DFT results

- hexagonal silver nickel sulfide (AgNiS2) in P6_3/mmc: MACE-MPA-0 (machine-learned potential) average volume per atom 17.9 Å³ per atom